Simulation summary

H adsorbed on the clean m-HfO2(-111) surface, coverage of 0.76 × 10¹⁴ cm⁻²; HSE06-D3//r²SCAN+rVV10 (remark: not checked against measurements); E_ads (negative for stable adsorption) -1.22 eV; adsorption energy E_ads, with ½ E(H2) as the adsorbate reference 1.05 eV
wurtzite aluminum nitride (P63mc), Y-vacancy pair (Y_Al–V_Al), total magnetic moment 2 μB for q = +1 and 3 μB for q = 0, metastable configuration at q = +1; r2SCAN meta-GGA (remark: the same atoms are lower as another defect; may be a broken-symmetry spin state; the spin is unsure; such barriers missed their lab check, and real ones can be far lower); classical h⁺ capture barrier (CCD curve crossing, q_initial = 0) 0.02 eV; non-radiative hole-capture barrier by Marcus theory, starting from charge state 0 0.02 eV
hcp Ru(0001) / I4/mmm Al4Ca(100) junction, bottom-up sequence, lattice matching 29:4 (surface cells), largest strain 2.2%, in-plane rotation of close-packed rows 9° per successive crystal; RPBE (remark: the same calculation in r2SCAN missed its lab check; an idealized interface); work of adhesion between the lower Ru and the upper Al4Ca 2.86 J m⁻²
diamond-cubic germanium, divacancy (V2) (V_Ge–V_Ge), at the measured lattice, charge -1, spin 1/2, about Cs symmetry, nucleus: Ge with 4 Ge at 2.45 to 2.50 Å, 2.5 Å from the atom with the most spin, mean of 2 alike, the lower in isotropic coupling's size of 2 such; r²SCAN on HSE06 geometries (remark: this charge is never the stable one; may be spin-contaminated; the isotropic part lacks core polarization); isotropic hyperfine coupling A_iso of the ⁷³Ge nucleus -3.62 MHz; anisotropic ⁷³Ge hyperfine coupling constant b (A∥ = a + 2b) -1.06 MHz